r²SCAN+U run on Ca3CoMnO6 (C2/c) finished: net moment = 0.00 μB per atom
r2SCAN run on Y6Ag5Ge (Cmmm) finished: electrons per atom (filled shells, Ge 4p) = 3.3, band centre from the Fermi level (filled shells, Ge 4p) = -2.34 eV
r²SCAN+U+rVV10 shifted to the HSE06 gap run on KNaMn2Cl6 (C2/c) finished: refractive index at long wavelengths = 1.62, electronic permittivity = 2.63, refractive index at 589 nm = 1.64, birefringence at long wavelengths = 0.016, birefringence at 589 nm = 0.018, Abbe number = 41
r2SCAN run on ScHfGe2 (Amm2) finished: interband ε2 (0.5 eV) = 29, interband ε2 (0.75 eV) = 25, interband ε2 (1 eV) = 22, interband ε2 (1.25 eV) = 24, interband ε2 (1.5 eV) = 23, interband ε2 (2 eV) = 19
r²SCAN shifted to the HSE06 gap run on PbPd(BO3)2 (R-3) finished: refractive index at long wavelengths = 2.43, electronic permittivity = 5.88, refractive index at 589 nm = 2.69, birefringence at long wavelengths = 0.175, birefringence at 589 nm = 0.188, Abbe number = 5.2
r2SCAN run on SrAg3Ge2 (C2/m) finished: interband ε2 (0.5 eV) = 72, interband ε2 (0.75 eV) = 31, interband ε2 (1 eV) = 20, interband ε2 (1.25 eV) = 16, interband ε2 (1.5 eV) = 14, interband ε2 (2 eV) = 11
HSE06 run on TlMnRuO6 (P312) finished: calculated least direct gap = 2.18 eV
r2SCAN run on Hf4NiC2 (Cmcm) finished: volume = 15.1 Å³ per atom